Within r2SCAN+rVV10, BiInTe (Pnma) is found to have a theoretical least direct gap of 0.79 eV.
ZnSiO3 (Ibam) was studied in HSE, where its theoretical least direct gap equals 5.56 eV, its density equals 3.35 g/cm³ and its energy above competing phases equals 33 meV/atom. As measured, ZnSiO3 (amorphous) has a density of 3.86 g/cm³ (glass).
orthorhombic Sr3AlAs3 (Cmce) was studied in r²SCAN, where its theoretical least direct gap equals 1.32 eV.
GdICl2 (P21/m) was studied in HSE, where its theoretical least direct gap equals 3.46 eV.